crystal & method & remark & result \\
\hline
Im3̄m tungsten(100)/I4/mcm pentatungsten trisilicide (100) & r2SCAN+rVV10 & - & work of separation 4.63 J m-2; smallest cross-interface atomic separation 2.42 Å; Φ(W) − Φ(W₅Si₃) -0.0932 eV \\
Fm3̄m potassium chloride (100)/Pnnm tetraindium tritelluride (010) & r2SCAN+rVV10 & - & work of separation 0.141 J m-2; smallest cross-interface atomic separation 3.47 Å; dipole potential step across the interface -0.707 eV \\
Pnma LaScO3(001) on Pm-3m BaSnO3(110) & r2SCAN+rVV10 & - & work of separation 3.23 J m-2; smallest cross-interface atomic separation 2.03 Å; dipole potential step across the interface -0.183 eV \\
P6̄m2 gallium selenide (0001)/Cmcm BaPdS₂(010), lattice match 2 & r2SCAN+rVV10 & - & work of separation 0.311 J m-2; smallest cross-interface atomic separation 3.33 Å; dipole potential step across the interface 0.582 eV \\
P6̄m2 molybdenum phosphide (101̄0)/Fm3̄m potassium chloride (100) & r2SCAN+rVV10 & this method failed a lab check: work of separation & work of separation 0.327 J m-2 \\
I4̄2d silver indium sulfide (101)/Fm3̄m lead sulfide (110) & r2SCAN+rVV10 & - & work of separation 0.634 J m-2; smallest cross-interface atomic separation 2.48 Å; dipole potential step across the interface 1.47 eV \\
P6₃/mmc hafnium(101̄0)/P4/nmm lithium hydroxide (001) & r2SCAN+rVV10 & this method failed a lab check: work of separation & work of separation 1.58 J m-2 \\
Fm3̄m platinum(110)/P4̄m2 Si₃Ge(112) [diamond structure (110)] & r2SCAN+rVV10 & this method failed a lab check: work of separation & work of separation 4.82 J m-2 \\
Pm-3m CoAl(100) on Pm-3m ScF3(100), fit 3 & r2SCAN+rVV10 & this method failed a lab check: work of separation & work of separation 1.23 J m-2 \\
Pnma SrGd₂O₄(001)/P4₂/mnm tin dioxide (110) & r2SCAN+rVV10 & - & work of separation 1.15 J m-2; smallest cross-interface atomic separation 2.04 Å; dipole potential step across the interface -0.623 eV \\
F4̄3m zinc telluride (110)/F4̄3m beryllium sulfide (110) & r2SCAN+rVV10 & - & work of separation 0.180 J m-2; smallest cross-interface atomic separation 3.56 Å; dipole potential step across the interface -0.142 eV \\
Fm-3m NaBr(100) on Pa-3 PtP2(100) & r2SCAN+rVV10 & - & work of separation 0.445 J m-2; smallest cross-interface atomic separation 2.89 Å; dipole potential step across the interface -1.03 eV \\
I4/mmm indium(001)/Pbcn bismuth vanadate (010) & r2SCAN+rVV10 & this method failed a lab check: work of separation & work of separation 0.561 J m-2 \\
P6₃/mmc Ti₂AlC(0001)/P6₃/mmc Zr₂N₂S(0001) & r2SCAN+rVV10 & this method failed a lab check: work of separation & work of separation 3.64 J m-2 \\
Fm3̄m strontium oxide (100)/F4̄3m aluminum arsenide (100) & r2SCAN+rVV10 & - & work of separation 1.31 J m-2; smallest cross-interface atomic separation 1.78 Å; dipole potential step across the interface -3.70 eV \\
P4̄3m copper tantalum sulfide (110)/Pnma neodymium gallate (100) & r2SCAN+rVV10 & - & work of separation 1.32 J m-2; smallest cross-interface atomic separation 1.96 Å; dipole potential step across the interface -0.0474 eV \\